trigonal HfTi2N3 (P-3m1), neutral hafnium vacancy defect (VHf), supercell of 24 atoms | GGA-PBEsol | mean outward shift of the defect site's first shell of neighbours: 0.061 Å | largest shift of a host atom: 0.095 Å
trigonal TaNbSi2C4 (P3m1) | GGA-PBEsol | density of states within about 0.4 eV of the Fermi level: 0.367 states/eV per atom
monoclinic GaAl3B2N6 (Cm), zinc-on-aluminum substitution (ZnAl) (site 3 of 3), site fraction 1/9 | LDA (remark: doubtful: it includes the strain energy of another functional's geometry) | substitution energy: 4.37 eV
rock-salt lithium fluoride, neutral native lithium interstitial (Li_i), supercell of 54 atoms | GGA-PBEsol | largest shift of a host atom: 0.389 Å